Q: What does SCAN+rVV10 give for a (100) slab of Mg4Pt2Ga3 (thickness t ≈ 14 Å (ordered-cell indices), In substitution at the outermost Mg sites)?
A: The computed energy band gap is 0.0 eV.

Task: estimate the PBEsol result for the (001) surface of BeP2 (C2/c) (11.2 Å film).
Answer: computed energy band gap 0.5 eV

Q: What does HSEsol give for the Pt7SnSb2(100) surface (I4/mmm) (7.9 Å thick film)?
A: The computed energy band gap is 0.0 eV.

Task: estimate the vdW-DF3-opt2 result for AlGa3P2As2 (I4/mmm).
Answer: computed energy band gap 0.0 eV